## an O vacancy near the interface of amorphous Al2O3 on amorphous InGaZnO4, 0.4 Å into the amorphous Al2O3 from interface 2, at a site bonded to 2 Al + 2 In
DFT (r2SCAN) results
remark: one site in one model; shallow levels aren't counted; includes a wider rearrangement of the stack; a lower structure may be missing
stable charge state q for any EF in the a-InGaZnO4 gap: 2 e

## alpha-quartz silicon dioxide, Re(Si) defect, charge -1, spin 2, about C2 symmetry, nucleus: O with 2 Si at 1.60 to 1.62 Å, 4.04 Å from the atom with the most spin, mean of 2 alike
hybrid DFT (HSE06) results
remark: the ground state is unsure
principal component of A(¹⁷O) with the smallest absolute value: -0.61 MHz
oxygen-17 hyperfine interaction tensor eigenvalue with the middle absolute value: -0.65 MHz
¹⁷O HFC principal value Aii (greatest in magnitude): -1.32 MHz
core spin-polarisation contribution to A_iso(¹⁷O): 0.07 MHz

## reaction Ti(Cp)* + H* → Ti* + CpH* on Si-terminated TiSi(210) (axes b < c < a)
harmonic transition-state theory on optB88-vdW//rev-vdW-DF2 results
remark: the same calculation in rev-vdW-DF2 missed its lab check on barriers; a lower minimum lies just before the saddle; only an estimate, as no saddle converged
log₁₀(k1/s⁻¹), forward step, per site with θ = 1 for each adsorbed reactant, T = 200 °C: -16.0
log₁₀(k1/s⁻¹), forward step, per site with θ = 1 for each adsorbed reactant, T = 300 °C: -10.7
log₁₀(k1/s⁻¹), forward step, per site with θ = 1 for each adsorbed reactant, T = 400 °C: -7.1

## TaF5 adsorbed on the Ru(0001)(2×2)-O surface with O in hcp hollows at 1/4 ML, undissociated, 0.99 molecules/nm²
r²SCAN+rVV10 results
adsorption-induced deformation energy of the surface: 0.25 eV
adsorbate distortion energy: 0.93 eV
adsorbate-slab interaction energy, excluding deformation energies: -2.85 eV
nonlocal vdW term of the adsorption energy: -0.44 eV
ΔZPVE upon adsorption: 0.01 eV
ω_max of the adsorbate (harmonic): 719 cm^-1

## Si nitride Si-N scission by HF (Si(OH)3-NHSiF3 cluster, aqueous phase), plus 3 explicit H2O, etchant conc. 1 M, proceeding associatively
B3LYP-D4/C-PCM results
remark: this method missed its lab check; ωB97M-V's Si-N barriers are far below those from measured etch rates
G(top) − G(bottom) at 25 °C for the two points that set the ωB97M-V barrier: 60.3 kJ mol⁻¹

## Al vacancy on Al-terminated D513 Cu2Al3(0001), unreconstructed surface
RPBE results
remark: the same calculation in r2SCAN missed its lab check on pure metals' adatoms; another, rearranged cut of this plane is lower; this ideal face wouldn't be stable in equilibrium
diffusion barrier Em: 0.60 eV
diffusion activation energy Q = E_f + Em, stoichiometric crystal at 300 °C: 1.70 eV

## nitrogen-on-oxygen substitutional defect in InGaZnO4 (amorphous), parent site O, CN = 4: Zn 1.91 Å, In 2.09 Å, In 2.18 Å, In 2.27 Å, Fermi level: CBM, references: ½N2, ½O2
DFT (r2SCAN) results
remark: a learned potential made the glass; not checked against measurements, and a related check on crystals missed; one site in one model; the holes would rather be in the valence band
ΔEf (charge +1): 6.48 eV

## Si(CH3)(OH)* dissociation into SiCH3* and OH* on Mo(110)
RPBE//rev-vdW-DF2 results
activation energy (Ea) relative to the adsorbed reactant state: 0.19 eV

## N on O's site in a stack of monoclinic HfO2(001) between Ti3AlC(001) electrodes, 8.7 Å from the electrode's outer plane at interface 1, in the monoclinic HfO2, at a site bonded to 3 Hf, 7.5×10¹³ per cm²
LAK results
remark: one site in one model; far spins add noise; not checked against measurements
defect formation energy at the electrode Fermi level, referenced to N2 and O2 molecules: 3.02 eV

## cubic aluminium [Fm-3m, No. 225], N(i) defect, most favorable position, N 4-fold coordinated by Al
DFT (r2SCAN) results
remark: rough, from a coarse k-mesh
trace of the relaxation volume tensor: 9.5 Å³

## cubic copper [Fm-3m, No. 225], interstitial H paired with interstitial O, 108-atom host supercell, solutes separated by 2.64 Å, 2 host atoms adjacent to both, 6 copper atoms around H and 6 around O
RPBE on rescaled r²SCAN geometries results
remark: not checked against measurements
Eb (positive if bound): 0.038 eV

## amorphous Ga-Zn-O with Ga:Zn = 1:1, H atom (neighbours Zn at 1.69 Å (which has 3 O), Zn at 1.69 Å (3 O); nearest O at 2.68 and 2.79 Å) at an O vacancy holding one H (charge 0; as H on metal; the missing O was bonded to 2 Ga and 2 Zn; nearest metals Zn at 1.9 Å, Zn at 2.0 Å, Ga at 2.4 Å, Ga at 2.4 Å and Zn at 3.1 Å)
DFT (r2SCAN) results
remark: not checked against measurements; a learned potential made the glass; this form is never the stable one in HSE06
isotropic hyperfine coupling a_iso(¹H): 10.9 MHz
¹H HFCC (smallest-magnitude principal component): 9.7 MHz
principal ¹H hyperfine coupling constant of intermediate magnitude: 10.2 MHz
strongest principal hyperfine coupling to the hydrogen-1 nucleus: 12.8 MHz

## amorphous In-Ga-Zn oxide (In:Ga:Zn = 5:1:6), Zn atom (bonded to 4 O; 3.82 Å from the defect) at an O vacancy (charge 0; the missing O was bonded to 2 In and 2 Zn; nearest metals Zn at 2.1 Å, In at 2.3 Å, Zn at 2.3 Å, In at 2.5 Å and Zn at 2.9 Å)
HSE06 on r²SCAN geometries results
remark: such values missed their lab check; a learned potential made the glass; it may ionize in a larger cell
⁶⁷Zn C_Q: 20.5 MHz

## Cl on S's site with added H near the interface of amorphous HfO2 on monolayer MoS2, located in the single layer of MoS2, 1.3 Å off interface #1
r²SCAN+rVV10 results
remark: one site in one model; not checked against measurements
dissociation energy for release of a free H atom, defect charge q = +1 in both initial and final states: 3.00 eV
binding energy (positive if bound) relative to a free H atom (Fermi level at the VBM of monolayer MoS2): 4.35 eV
binding energy (positive if bound) relative to a free H atom (Fermi level at mid-gap of monolayer MoS2): 3.49 eV

## wurtzite GaN [P63mc], B on Ga's site next to O on N's site, in its lowest form at each charge
hybrid DFT (HSE06) results
remark: not checked against measurements
algebraically smallest eigenvalue of Pij, the elastic dipole tensor, in the +1 charge state with EF at the valence-band edge (positive if the crystal expands): -17.3 eV
elastic dipole P_mid (intermediate eigenvalue, positive for outward expansion of the crystal), charge +1, EF = VBM: -13.6 eV
maximum principal elastic dipole, charge +1, EF − E_VBM = 0 (positive for expansion): -0.3 eV

## amorphous In-Zn-O with In:Zn = 1:1, Zn atom (bonded to 4 O at 1.88 to 2.06 Å), pristine, quenched model 4
LAK on r²SCAN geometries results
remark: such values missed their lab check; a learned potential made the glass
⁶⁷Zn C_Q: -30.9 MHz

## bare C54-phase TiSi2(001), Cl atom (in ClMoO2; bonded to Mo, and to Ti of the surface) of reacted MoO2Cl2 (split into ClMoO2 (on Si and Ti) and Cl (on Ti)), adsorbed at an areal density of 0.64/nm²
RPBE ΔSCF on r²SCAN+rVV10 geometries results
remark: not checked against measurements; the thin slab distorts; the surface is metastable, as it has a lower form; other products may be lower
ΔEB(Cl 2p3/2) relative to Mo-bonded Cl in MoO2Cl2 gas with the surface's pre-adsorption work function added: -3.61 eV

## a-Si3N4 with an areal density of 4.3 per nm² for NH2 and 4.3 per nm² for NH, reaction [C8H17O3P]H* + MoCl5 → [C8H17O3P]MoCl4* + HCl at a full inhibitor layer of octylphosphonic acid (bound by OctPO3H2 + NH2* → PC8H18O3* + NH3; 4.3 per nm²), in-plane cell area 1.16 nm², pressure of the gas 10 Pa
transition-state theory on rev-vdW-DF2//r²SCAN+rVV10 results
remark: not checked against measurements; a chelated product may be lower; from a constrained structure, not a true saddle; its edge-sharing tetrahedra may be unusually reactive; one patch of a glass that a learned potential made; the products lie above the transition state; the slab has a lower form; with estimated vibrations
base-10 logarithm of the per-site net rate in s⁻¹ at 250 °C, assuming no competing reactions: -21.3
base-10 logarithm of the per-site net rate in s⁻¹ at 400 °C, assuming no competing reactions: -17.0
base-10 logarithm of the per-site net rate in s⁻¹ at 550 °C, assuming no competing reactions: -14.2

## cubic ruthenium monoaluminide [Pm-3m, No. 221], Li diffusion via vacancies, on the Ru sublattice, in a pair with one Ru vacancy
DFT (r2SCAN) results
Q_Bader(Li), lowest-energy state: 0.83 e
Li magnetic moment in the lowest-energy configuration: 0.0 μB
ΔV_rel (ground state): 0.8 Å³
shortest Li-Al distance in the lowest-energy state: 2.65 Å
shortest Li-Ru distance in the lowest-energy state: 2.90 Å

## Ti(C2H4)Br3 adsorbed on Al-terminated γ-TiAl(110)
optB88-vdW//rev-vdW-DF2 results
remark: the same calculation in rev-vdW-DF2 missed its lab check
reaction energy to form it from solid titanium and gaseous HBr, CH4 and H2: -4.25 eV

## amorphous Al2O3 surface with an OH density of 7.2 nm⁻², MoO2Cl2 adsorbed on a full inhibitor layer of hexafluoroacetylacetone (enol) (bound by Hhfac + OH* → C5HO2F6* + H2O; 2.7 per nm²), less one molecule per cell,, 1.11 nm² of surface per supercell
transition-state theory on ωB97M-V//r²SCAN+rVV10 results
remark: not checked against measurements; one patch of a glass that a learned potential made; the slab has a lower form; with estimated vibrations
log10[k_des,mol (s⁻¹)] at 250 °C: 12.6

## clean (110) surface of tungsten, tetrakis(ethylmethylamido)hafnium adsorbed on a full inhibitor layer of 3-hexyne (bound by hexyne → C6H9* + ½ H2; 3.4 per nm²), in-plane cell area 1.48 nm², pressure of the gas 10 Pa
transition-state theory on r²SCAN+rVV10 results
remark: not checked against measurements; with estimated vibrations
log10 θeq of the intact molecule at 250 °C, neglecting reactions: -9.3

## gas-phase reaction LaCl2Br → LaCl2 + Br
r²SCAN-D4//PBE0-D3(BJ) results
remark: not checked against measurements
bond dissociation energy at 298 K (as an enthalpy): 454.7 kJ mol⁻¹

## gas-phase dissociative electron attachment e⁻ + TaCpCl4 → TaCl4⁻ + Cp
r²SCAN-D4//ωB97X-D3(BJ) results
remark: not checked against measurements; a ground state's spin is unsure
minimum energy thermochemically required for the reaction at 0 K: 1.04 eV

## appearance of I⁺ from gaseous CF2BrI under electron impact (co-products: CF2Br + 2 e⁻)
ωB97M-V//ωB97X-D3(BJ) results
minimum energy thermochemically required for the reaction at 0 K: 12.35 eV

## amorphous 1:3:2 indium-gallium-zinc oxide, O atom (bonded to 1 In and 2 Ga; 2.38 Å from the defect) at an O vacancy holding two H (charge 0; as two H on metals; the missing O was bonded to 2 In and 1 Ga; nearest metals In at 1.8 Å, Ga at 1.8 Å, In at 2.3 Å, Ga at 3.1 Å and Ga at 3.2 Å)
DFT (r2SCAN) results
remark: not checked against measurements; a learned potential made the glass; with the core hole its sign may differ
initial-state contribution to the O 1s binding energy shift from the average over O atoms in the defect-free film: 0.37 eV
change in the atom's initial-state O 1s binding energy on introducing the defect: 0.31 eV

## amorphous 1:1:4 indium-gallium-zinc oxide, O atom (bonded to 1 Ga and 3 Zn; 3.09 Å from the defect) at an O vacancy (charge +2; the missing O was bonded to 1 In, 1 Ga and 2 Zn; nearest metals Ga at 2.0 Å, Zn at 2.1 Å, Zn at 2.6 Å, In at 2.7 Å and Zn at 3.2 Å)
HSE06 on r²SCAN geometries results
remark: such values missed their lab check; a learned potential made the glass; includes a lasting rearrangement of the glass
oxygen-17 quadrupolar coupling C_Q: -2.74 MHz

## H-covered Si(110), reaction BH3(g) + H* → BH2* + H2(g) (exchange with a surface group; the two bonds swap partners) at a surface Si atom, 1.25 nm² cell
ωB97M-V//r²SCAN+rVV10 with a CCSD(T) cluster correction results
remark: not checked against measurements
ΔE_ads before reaction (negative if bound): -0.56 eV
ΔE_rxn from the separated reactants to the separated products: 0.18 eV
reaction energy from separated reactants to adsorbed products, before desorption: 0.13 eV
desorption energy of the volatile product: 0.05 eV

## *CH2CHC → *CHCHC + *H on Mo3Si(110) (Si-terminated)
RPBE//rev-vdW-DF2 results
activation energy (Ea) relative to the adsorbed reactant state: 0.90 eV

## zero-bias MIM junction of FE Hf0.5Zr0.5O2(001) (Pca2_1) with Mo(110) on both sides, 8 cation planes thick, ordered alloy, bcc Mo strained to fit the film, abrupt single-domain model, polarization counted from cubic fluorite, with 1/2 O removed for each outermost cation at its top interface, polarized toward the top interface
TASK on r²SCAN+rVV10 geometries results
remark: not checked against measurements
top-interface CBO shift from the stoichiometric-interface value: -0.50 eV

## gas-phase dissociative electron attachment e⁻ + HfCp2(OMe) → HfCp(OMe)⁻ + Cp
ωB97M-V//ωB97X-D3(BJ) results
remark: not checked against measurements
minimum energy thermochemically required for the reaction at 0 K: 4.12 eV

## C interstitial near the SiO2/4H-SiC(1-100) interface, 1.1 Å into the amorphous SiO2 from interface 1, bonded to 1 C + 1 O at charge +2, bonded to 1 O + 2 Si at charge -2, Fermi level at the VBM of 4H-SiC, against graphite
DFT (r2SCAN) results
remark: one site in one model; includes a wider rearrangement of the stack; not checked against measurements
ΔEf, charge state -1: 5.87 eV